Calculated properties

- HfSn(PO4)2 (No. 12): r2SCAN shifted to the HSE06 gap photon energy at which the direct absorption coefficient reaches 1 μm⁻¹ 5.17 eV, theoretical onset–gap separation (E_onset − E_gap) 0.05 eV, photon energy at which the direct absorption coefficient reaches 10 μm⁻¹ 5.30 eV, absorption coefficient at 589 nm from direct transitions 0.00 per μm, ideal solar cell efficiency for a 0.5 μm thick absorber with direct absorption only 0.0 %
- MgV2(PO4)2(OH)2 (No. 2): r2SCAN+U net spin moment 0.0 μB per atom